Q: What does r2SCAN give for SnNi3NaS2 [R-3m] (remark: the magnetic order is undecided)?
A: The largest atomic moment is 0.38 μB, the magnetisation is 0.00 T, the size of the spin polarisation at Fermi level is 0.0 % and the lead of parallel spins over the best other order is -1.9 meV per magnetic atom.

Q: What does r²SCAN+rVV10 give for BiMgAcAs [I4/mmm] (remark: the magnetic order is undecided)?
A: The largest atomic moment is 0.12 μB, the magnetisation is 0.06 T and the size of the spin polarisation at Fermi level is 48 %.

Q: What does r2SCAN give for Sn2NiNb4Si [I4/mcm] (remark: the magnetic order is undecided)?
A: The largest atomic moment is 0.25 μB, the magnetisation is 0.02 T, the size of the spin polarisation at Fermi level is 17 % and the lead of parallel spins over the best other order is 1 meV per magnetic atom.

Q: What does r2SCAN give for Pd7Li [Fm-3m] (remark: the magnetic order is undecided)?
A: The largest atomic moment is 0.25 μB, the magnetisation is 0.16 T, the size of the spin polarisation at Fermi level is 22 % and the lead of parallel spins over the best other order is 2 meV per magnetic atom.

Task: estimate the r2SCAN result for BeNiCoSi [R-3m].
Answer: largest atomic moment 0.85 μB, magnetisation 0.32 T, size of the spin polarisation at Fermi level 8 % and lead of parallel spins over the best other order 20 meV per magnetic atom

Q: What does r2SCAN give for Sn2AgNiLa2 [P3m1]?
A: The largest atomic moment is 0.44 μB, the magnetisation is 0.00 T, the size of the spin polarisation at Fermi level is 0.0 % and the lead of parallel spins over the best other order is -10 meV per magnetic atom.

Q: What does r2SCAN give for TaNi4 [I4/m]?
A: The largest atomic moment is 0.09 μB, the magnetisation is 0.07 T, the size of the spin polarisation at Fermi level is 23 % and the lead of parallel spins over the best other order is 0.0 meV per magnetic atom.

Task: estimate the r2SCAN result for Y3Sc2In3 [P63/mcm].
Answer: largest atomic moment 0.08 μB, magnetisation 0.05 T, size of the spin polarisation at Fermi level 39 % and lead of parallel spins over the best other order 5 meV per magnetic atom

Q: What does r2SCAN give for NiKSe2 [R-3m] (remark: the magnetic order is undecided)?
A: The largest atomic moment is 0.91 μB, the magnetisation is 0.00 T, the size of the spin polarisation at Fermi level is 0.0 % and the lead of parallel spins over the best other order is 0.0 meV per magnetic atom.

Q: What does r2SCAN give for Nb3CsS6 [P-31m] (remark: the magnetic order is undecided)?
A: The largest atomic moment is 0.19 μB, the magnetisation is 0.04 T, the size of the spin polarisation at Fermi level is 17 % and the lead of parallel spins over the best other order is 5 meV per magnetic atom.

Task: estimate the r²SCAN+rVV10 result for HfOBr [P4/nmm].
Answer: largest atomic moment 0.31 μB, magnetisation 0.00 T and lead of parallel spins over the best other order -5.1 meV per magnetic atom

Q: What does r²SCAN+rVV10 give for Th3Pa2SiBi3 [P63/mcm]?
A: The largest atomic moment is 0.83 μB, the magnetisation is 0.10 T, the size of the spin polarisation at Fermi level is 6 % and the lead of parallel spins over the best other order is 4.9 meV per magnetic atom.

Task: estimate the r2SCAN result for Mg2FeRuB2 [F222].
Answer: largest atomic moment 1.49 μB, magnetisation 0.00 T, size of the spin polarisation at Fermi level 0.0 % and lead of parallel spins over the best other order -77 meV per magnetic atom

Task: estimate the r2SCAN result for Hg2Sm [P6/mmm] (remark: 4f moments left out; the magnetic order is undecided).
Answer: largest atomic moment 0.12 μB, magnetisation 0.03 T, size of the spin polarisation at Fermi level 24 % and lead of parallel spins over the best other order 4 meV per magnetic atom

Q: What does r2SCAN give for BaMo6S8 [R-3]?
A: The largest atomic moment is 0.17 μB, the magnetisation is 0.07 T, the size of the spin polarisation at Fermi level is 6 % and the lead of parallel spins over the best other order is 9 meV per magnetic atom.

Q: What does r²SCAN+rVV10 give for Au2YbKSb2 [P-3m1] (remark: the magnetic order is undecided)?
A: The largest atomic moment is 0.34 μB, the magnetisation is 0.03 T, the size of the spin polarisation at Fermi level is 81 % and the lead of parallel spins over the best other order is 3 meV per magnetic atom.